Calculated properties

PBEsol gives NbAg2 in I4/mmm (under 9 GPa) a crystal density of 10.76 g/cm3, a mean distance to the closest neighbouring atom of 2.743 Å and an average Ag-site bond length (14 nearest neighbors) of 2.971 Å.